First-principles data

ScNbP<sub>2</sub> (R-3m) by PBEsol => K<sub>0</sub> 141 GPa
MgLaCu<sub>2</sub> (P6<sub>3</sub>/mmc) by PBEsol => K<sub>0</sub> 66 GPa
Cd<sub>2</sub>Ge<sub>2</sub>BiAs<sub>3</sub> (C2) by PET-MAD-S 1.6 (machine-learned potential) => K<sub>0</sub> 54 GPa
Ta<sub>5</sub>Cr (P4/mmm) by SevenNet-l3i5 (machine-learned potential) => K<sub>0</sub> 205 GPa
anatase titanium dioxide by r2SCAN => K<sub>0</sub> 197 GPa [experiment: bulk modulus 179 GPa (anatase, isothermal, high-pressure compression)]
beryllium nitride (P6<sub>3</sub>/mmc) by r2SCAN => K<sub>0</sub> 220 GPa
TaNi<sub>2</sub>Ag (P4/mmm) by MACE-MPA-0 (machine-learned potential) => K<sub>0</sub> 124 GPa
Al<sub>4</sub>SnAs<sub>2</sub>Se (I-42m) by PBEsol => K<sub>0</sub> 60 GPa